According to DFT (LDA), orthorhombic Pt₅IrWMo (Amm2) (SL with (m, n) = (1, 1)) has a DOS within ~0.4 eV of EF of 0.821 states/eV per atom.
According to DFT-PBEsol, Ag4PtAu (P-3m1) (3 + 3 superlattice) has a formation enthalpy of 0.0 eV atom⁻¹.